{"compound": "wurtzite GaN", "space_group": "P63mc", "system": "Ge on Ga's site next to Li on Ga's site, charge +1, spin 1, about C1 symmetry, nucleus: Ga with 4 N at 1.93 to 1.95 Å, 3.88 Å from the atom with the most spin", "method": "DD-PBE0 on HSE06 geometries", "quadrupole coupling eQVzz/h of ⁶⁹Ga [MHz]": 13.4, "net spin on the atom (in its Voronoi cell) [electrons]": -0.004}